Calculated properties

Within r2SCAN, Y$_3$PdCd$_2$ (space group P4/mmm) is found to have a heat of formation of -0.58 eV per atom. Within ωB97X, C28H18N6 (space group P-1) is found to have a theoretical VBM–CBM gap of 4.69 eV. K$_2$In$_2$S$_3$Te (space group C2) (+2% biaxial strain in the (010) plane) was studied in HSE06, where its maximum distance from Te to its first-shell neighbors equals 2.815 angstrom and its ε$_⊥$ (normal to the (010) plane) equals -1.494 %. Within r2SCAN-L, Pd$_2$MnGa (space group Fm-3m) (on the lattice of Co2MnGa) is found to have a magnetization M of 0.94 Bohr magnetons per atom. ReCo$_2$Ge (space group Fm-3m) (on the lattice of MnCo2Ge) was studied in PBEsol+DMFT, where its maximum PM-phase persistent d-shell moment equals 0.345 Bohr magnetons, its maximum short-time (τ = 0) d-shell moment equals 1.410 Bohr magnetons and its quasiparticle mass enhancement factor m*/m$_b$ equals 1.368. UAu$_2$Sn (space group R-3m) (+2.25% uniaxial strain along [1-100], other dimensions held) was studied in PBEsol, where its magnetization M equals 0.00 Bohr magnetons per atom. Within HSE06, MgHgGe$_2$P$_4$ (space group I-4) is found to have a conduction-band effective mass of 0.14 m_e. CdScAu (space group P-62m) was studied in HSE06, where its theoretical VBM–CBM gap equals 0.00 eV. Within r2SCAN, ScPb (space group Pnma) is found to have a Debye temperature from elastic constants of 198.4 K. Within r2SCAN+D3(BJ), Si$_2$HCl$_5$ (space group P2$_1$/c) (+3.6% uniaxial strain along [001]) is found to have a volume per atom of 26.7 Å^3/atom. C$_6$Al$_2$Cl$_{10}$N$_2$S$_4$ (space group P-1) (at 1.5 GPa) was studied in rVV10, where its lowest zone-center optical phonon frequency (negative if imaginary) equals 36.27 cm-1. Within r2SCAN, BaSc$_2$Te$_4$O$_{12}$ (space group P-1) (-2.4% uniaxial strain along [100]) is found to have a volume per atom of 16.9 Å^3/atom.